DFT results

| Crystal | Symmetry | Method | Result |
|---|---|---|---|
| BaRhTaO6 | P312 | r2SCAN | volume per atom 15.4 Å³ per atom |
| C11H9BrN4S | Pc | r²SCAN+rVV10 | electron DOS effective mass 6.6 m_e; effective density of states in the conduction band at room temperature 4.3e+20 cm⁻³; energy of the next conduction band above the lowest one 0.00 eV; hole effective mass 13 m_e; hole DOS effective mass 14 m_e; valence band effective density of states Nv at room temperature 1.3e+21 cm⁻³ |
| NaLaCd2O4 | I4/mmm | r2SCAN | me* 0.21 m_e |
| Y6As2PS3 | C2/m | r2SCAN | occupied P 3p band center relative to the Fermi level -3.45 eV; sulfur 3p occupation number per atom 4.7; occupied S 3p band center relative to the Fermi level -5.26 eV |